Task: estimate the r2SCAN result for B₃AlN₂As₂ (space group P3m1, no. 156).
Answer: cell volume per atom 11 Å³ per atom